crystal; case; method; remark; result
clean TiN (100) facet; "reaction [C7H6O]* + Ru(tmm)(CO)3 → [C7H6O]Ru(tmm)(CO)2* + CO (Ru(tmm)(CO)3 = tricarbonyl(trimethylenemethane)ruthenium) at a full inhibitor layer of benzaldehyde (bound by benzaldehyde → benzaldehyde*; 2.2 per nm²), supercell area of 1.78 nm²"; r2SCAN+rVV10; "not checked against measurements; other bonds change too"; ΔE_rxn (separated reactants → separated products) 0.88 eV
a-Al₂O₃ with a surface OH coverage of 7.2 per nm²; "reaction C4H11O3Si* + H2 → Si(nBu)(OH)3 + H* at a full inhibitor layer of butyltrihydroxysilane (bound by Si(nBu)(OH)3 + OH* → SiC4H11O3* + H2O; 3.6 per nm²), supercell area of 1.11 nm²"; r2SCAN+rVV10; "one patch of a glass that a learned potential made; the slab has a lower form"; H-Al distance of the bond formed in the reaction, in the product geometry 1.60 Å
bare Ru(0001); "reaction SiC4H10* + SiC4H9* + H* → Si2C4H11* + C4H9* at a full inhibitor layer of butylsilane (bound by SiH3(nBu) → SiC4H10* + H2; 6.3 per nm²), 1.57 nm² cell"; transition-state theory on rev-vdW-DF2//r2SCAN+rVV10; "r2SCAN+rVV10 missed its lab check on layers' densities and losses; the product can fall back, so it assumes a further step that takes 1 s; the products may lie far above their lowest places; with estimated vibrations"; "log10 of the site-normalized net reaction rate in s⁻¹ at 150 °C, with competing channels neglected -21.6; log10 of the site-normalized net reaction rate in s⁻¹ at 250 °C, with competing channels neglected -17.5; log10 of the site-normalized net reaction rate in s⁻¹ at 350 °C, with competing channels neglected -14.7; log10 of the site-normalized net reaction rate in s⁻¹ at 450 °C, with competing channels neglected -12.7"
a-HfO₂ with a surface OH coverage of 6.7 per nm²; reaction SiMe2(nOct)(NMe2) → SiMe2(nOct)* + NMe2* (SiMe2(nOct)(NMe2) = (dimethylamino)dimethyl(octyl)silane), 2.39 nm² supercell, gas pressure 10 Pa; transition-state theory on HSE06-D3(BJ)//r2SCAN+rVV10; "r2SCAN+rVV10 missed its lab check on sticking probabilities; includes a rearrangement of the surface; one patch of a glass that a learned potential made; other bonds change too; the product can fall back, so it assumes a further step that takes 1 s; with estimated vibrations"; "log10 of the site-normalized net reaction rate in s⁻¹ at 150 °C, with competing channels neglected -13.6; log10 of the site-normalized net reaction rate in s⁻¹ at 250 °C, with competing channels neglected -11.5; log10 of the site-normalized net reaction rate in s⁻¹ at 350 °C, with competing channels neglected -10.2; log10 of the site-normalized net reaction rate in s⁻¹ at 450 °C, with competing channels neglected -10.9"